Simulation summary

According to DD-RSH-CAM, vanadium (V, which isn't a vacancy) on Sc's site in ScAl7N8 in Cm (an ordered alloy) has a distance from the V atom to its nearest neighbour, N (charge -1) of 2.04 Å and a displacement of the V atom from the lattice site (charge -1) of 0.04 Å.